Calculated properties

GeSi<sub>3</sub> (P2/m, #10), ε<sub>biax</sub> = -1.5% in the (010) plane, all other strains zero; optB88-vdW; strain-induced change in total energy 6.333 meV atom⁻¹; half-trace of the in-plane stress tensor (compression negative) -3.291 GPa
GaIn<sub>3</sub>As<sub>2</sub>P<sub>2</sub> (Pmm2, #25); MS-PBEl (remark: doubtful: it includes the strain energy of another functional's geometry); formation energy from the elements -0.25 eV per atom
Zr3SSeTe4 (#156), (0001) plane strained biaxially by +2%, remaining dimensions unchanged; r²SCAN+rVV10; calculated energy band gap 0.00 eV
CdNaRbS<sub>2</sub> (I-4m2, #119); HSE03; calculated lowest direct band-gap energy E<sub>dir</sub> 2.358 eV
SnTiZrS<sub>6</sub> (Cm, #8); MACE-MPA-0+D3(BJ) (machine-learned potential); formation energy from the elements -1.15 eV per atom
chalcopyrite InGaP2 (I-42d); GGA-PBEsol (remark: doubtful); c-axis phonon thermal conductivity κ<sub>ph</sub> at room temperature 35.03 W m-1 K-1
AgIr<sub>3</sub>Ru<sub>2</sub> (P4/mmm, #123); r²SCAN; calculated density 16.96 g/cm^3; mean nearest-neighbor separation 2.650 angstrom; lattice constant a 2.714 angstrom; cell length c 11.79 angstrom; ⟨d<sub>NN</sub>⟩ (Ir site, 12-fold coordination) 2.737 angstrom
PbSn<sub>2</sub>Ca<sub>3</sub>Te<sub>6</sub> (C2/m, #12), biaxially strained by -0.5% in the (001) plane; PET-OMAD-S (machine-learned potential) (remark: without LO-TO splitting); highest-frequency Γ mode without LO–TO splitting 171 1/cm
InYSiGeO<sub>7</sub> (P1, #1); GGA-PBEsol; total (electronic + ionic) dielectric constant 10.4
Ta2CrRu (Fm-3m); LDA; DOS within ~0.2 eV of E<sub>F</sub> 0.340 states/eV per atom; average Fermi velocity 4.318 10⁵ m/s
In<sub>2</sub>HfY<sub>2</sub> (Immm, #71); SevenNet-l3i5 (machine-learned potential) (remark: doubtful: it relaxed to a cell whose proportions differ from the given one's by over 8%); K<sub>0</sub> 67 GPa
CaF2-type CoSi<sub>2</sub>, ε<sub>biax</sub> = +3% in the (110) plane, all other strains zero; GGA-PBEsol; λ<sub>ep</sub> 0.439; electron mean free path at room temperature 8.688 nm
CoMgGe (P4/nmm, #129), biaxially strained by +1.5% in the (001) plane; HISS (remark: without LO-TO splitting); highest-frequency Γ mode without LO–TO splitting 306 1/cm
AgPtBa<sub>6</sub> (Amm2, #38), in the unit cell of Ca<sub>6</sub>PtAg; GGA-PBEsol (remark: without LO-TO splitting); highest-frequency Γ mode without LO–TO splitting 120 1/cm
CuLa2Sc (P4mm); GGA-PBEsol; product of resistivity and electron mean free path along the c direction 14.27 10⁻¹⁶ Ω m²
SrBaKO<sub>6</sub>I (R3, #146); r²SCAN; K<sub>0</sub> 47 GPa